The (100) surface of magnesium sulfate (I4̄, tetragonal) (10.4 Å film) was studied in r²SCAN+D3(BJ), where its calculated direct band gap equals 5.574 eV.
The (100) surface of HgZn₄S₃Se₂ (Imm2, orthorhombic) (7.9 Å film) was studied in HISS, where its calculated direct band gap equals 2.877 eV.
Within r²SCAN+D4, the (100) surface of NaAuO2 (Cmcm) (7.2 Å film) is found to have a calculated direct band gap of 1.750 eV.
The (101) surface of Rb₂TeO₂F₄ (I4/m, tetragonal) (20.4 Å film) was studied in r²SCAN+D4, where its calculated direct band gap equals 4.104 eV.
Within hybrid DFT (HSE06), the (100) surface of Sr₂TiO₃F₂ (P4/nmm, tetragonal) (7.5 Å film) is found to have a calculated direct band gap of 5.061 eV.
The (101) surface of tetragonal scheelite bismuth vanadate (I4₁/a, tetragonal) (9.3 Å film) was studied in PBEsol+U, where its calculated direct band gap equals 2.822 eV.
Within hybrid DFT (HSE06), a thin film exposing the (010) face of Cs₂HOCl (about 9 Å thick (on the ordered crystal's own axes), with K for the outermost Cs) is found to have a calculated direct band gap of 4.698 eV.
Within DFT (PBEsol), CsK2Br3 (Immm) is found to have a calculated direct band gap of 4.246 eV.
Within HSE03, the (001) surface of FrCdI3 (C2/m) (6.1 Å film) is found to have a calculated direct band gap of 4.203 eV.
Ge₂PtSe₂Te₂ (C2/m, monoclinic) was studied in TASK, where its calculated direct band gap equals 0.761 eV.
Within HISS, Pb₇S₅Se₂ (P1̄, triclinic) is found to have a calculated direct band gap of 0.988 eV.
Within hybrid DFT (HSE06), the (10-10) surface of KScSe2 (P-3m1) (13.6 Å film) is found to have a calculated direct band gap of 2.642 eV.